First-principles data

MgTiRhAl (F-43m) by PET-OMAD-S+D3(BJ) (machine-learned potential) => longitudinal speed of sound in a polycrystal 6.218 km/s, transverse speed of sound in a polycrystal 3.268 km/s, elastic Debye temperature 446.7 K
trigonal ordered Ga0.5Al1.5BP3 (No. 156) by r2SCAN => energy of formation -0.39 eV per atom
orthorhombic ZnZr4Sc (No. 65) by r2SCAN => lowest optical phonon at the zone centre (negative if imaginary) 77.02 cm⁻¹
iridarsenite (IrAs2) (P21/c) by B1WC => theoretical smallest direct gap 1.760 eV